DFT results

Zr$_{3}$PtS$_{8}$ (R$\bar{3}$m), under biaxial strain of -3% in the (11$\bar{2}$0) plane, other dimensions fixed by PBE (remark: doubtful: the gap is so narrow that the bands may be inverted) => average electron effective mass 0.43 m_e
YSc2GaN4 (Cm) by GLLB-SC => average electron effective mass 0.40 m_e
ordered Ge$_{0.2}$Si$_{0.8}$C (R3m), under biaxial strain of +3% in the (0001) plane, other dimensions fixed by PBE => average electron effective mass 0.33 m_e
K$_{2}$SeBr$_{6}$ (potassium hexabromoselenate) (Fm$\bar{3}$m) by r2SCAN+D3(BJ) => average electron effective mass 0.28 m_e
LaYAl$_{2}$O$_{6}$ (R32) by r2SCAN+D3(BJ) => average electron effective mass 1.16 m_e
CaBeO$_{4}$ (P2$_{1}$/c) by PBEsol => average electron effective mass 1.45 m_e
W4S5Se3 (P3m1) by GFN1-xTB (tight binding) (remark: doubtful) => average electron effective mass 0.87 m_e
LaAlSi$_{2}$O$_{7}$ (C2) by vdW-DF-cx => average electron effective mass 0.50 m_e